{"formula": "monoclinic SrLaIn2", "sg": "P21/m", "xc": "DFT (r2SCAN)", "free-carrier plasma energy without interband screening [eV]": 1.99, "lowest bare plasma energy over all polarisations [eV]": 1.12, "position of the lowest plasmon resonance [eV]": 10.94, "solar absorptance of an opaque sample [%]": 50, "T_vis of a 10 nm film [%]": 31, "energy width ΔE of the hyperbolic window [eV]": 0.00}
{"formula": "orthorhombic YMoC2", "sg": "Pnma", "xc": "DFT (r2SCAN)", "free-carrier plasma energy without interband screening [eV]": 3.22, "lowest bare plasma energy over all polarisations [eV]": 2.65, "position of the lowest plasmon resonance [eV]": 14.84, "solar absorptance of an opaque sample [%]": 49, "T_vis of a 10 nm film [%]": 26, "energy width ΔE of the hyperbolic window [eV]": 0.00}